amorphous InGaZnO4 (a-InGaZnO4), Ga atom (bonded to 4 O; 3.93 Å from the defect) at an O vacancy holding two H (charge 0; as two H on metals; the missing O was bonded to 1 In, 1 Ga and 1 Zn; nearest metals Ga at 1.9 Å, Zn at 2.3 Å, In at 2.5 Å, Ga at 2.8 Å and Ga at 3.1 Å) by r2SCAN meta-GGA (remark: such values missed their lab check; a learned potential made the glass; includes a lasting rearrangement of the glass) => ⁷¹Ga QCC (C_Q) -17.9 MHz, electric field gradient asymmetry parameter 0.77